- Ce2AgAuGe2 (space group P3m1), 1 + 1 superlattice: PBEsol net spin moment 0.33 μB/atom
- LuScSe2 (space group P-3m1), 4/4 superlattice: MS-PBEl (remark: doubtful: the k-mesh, or the interpolation on it, may be too coarse) electronic DOS in a window of about ±0.4 eV centered on the Fermi energy 0.410 states/eV per atom
- Ca2PtRhSi2 (space group P-4m2), 1/1 superlattice: rVV10 (remark: doubtful: it includes the strain energy of another functional's geometry) ΔHf -0.74 eV atom⁻¹
- Hf2Zr2C3S (space group Cmm2), 2/2 superlattice: PBEsol ΔHf -1.11 eV atom⁻¹
- Ti2FeIr (space group Fm-3m): MACE-MPA-0 (machine-learned potential) ΔHf -0.66 eV atom⁻¹
- KGaOS (space group Pmm2): PBEsol+D3(BJ) electronic DOS in a window of about ±0.4 eV centered on the Fermi energy 0.084 states/eV per atom
- ZnCd5SeSTe4 (space group P3m1), 1 + 1 superlattice: HSE06 computed energy band gap 1.14 eV
- CaTlSCl, sheet, two layers, parallel, Tl over S: r2SCAN+rVV10 (remark: doubtful) E_vac − E_VBM 7.20 eV